Computed values

- Ra$_{3}$SrSi$_{2}$O$_{8}$ (P$\bar{3}$m1, no. 164): r2SCAN mass of H₂O taken up from ice in the first step relative to the material's initial mass 7.6 %